tungsten disilicide (space group I4/mmm), Ru substituting for W at the (110) stacking fault, one half-crystal displaced by 1/4[1-11] relative to the other
functional: RPBE on r2SCAN geometries
remark: not checked against measurements
segregation energy (on the site nearest the fault plane, negative if bound): -0.129 eV